cubic FeAl (iron monoaluminide) in Pm-3m, (110)[001] shear loading, all other σij = 0 by r2SCAN (remark: a lower, probably false magnetic state was set aside; run without spin, though a magnetic state lies lower at the highest stress) -> length of the most stretched Fe–Al bond at 0% shear strain 2.459 angstrom, length of the most stretched Fe–Al bond at 1.4% shear strain 2.476 angstrom, length of the most stretched Fe–Al bond at 3.5% shear strain 2.503 angstrom, length of the most stretched Fe–Al bond at 7% shear strain 2.552 angstrom, length of the most stretched Fe–Al bond at 10.5% shear strain 2.605 angstrom, length of the most stretched Fe–Al bond at 14% shear strain 2.663 angstrom